Formula & Symmetry & System & Theory & Remark & Result \\
\hline
(111)-oriented CoSi2 with a bare surface ending in the atomic planes Si, Co, Si & - & surface Co atom (bonded to 7 Si, and to I of the adsorbate; 0.6 Å below the adsorbate-free surface's top heavy atom) beside reacted TiI4 (split into I3Ti (on Co and Si) and I (on Co and Si)), surface concentration Γ = 0.91 nm⁻² & r²SCAN on r²SCAN+rVV10 geometries & other products may be lower & Bader effective charge of cobalt in the ground state -1.02 e; Bader atomic charge q(Co) in the core-hole final state, hole charge counted -0.71 e \\
RuAl & Pm-3m & randomly distributed substitutional F on Ru sites, 6.1 per 100 lattice sites, or 12% of the Ru sites, atoms at rest, averaged over directions & PBEsol + Kubo-Greenwood & many defects may have changed form on relaxing; not fully relaxed & residual resistivity ρ0 76.1 μΩ-cm; residual resistivity per unit defect concentration 12 μΩ cm per % of sites \\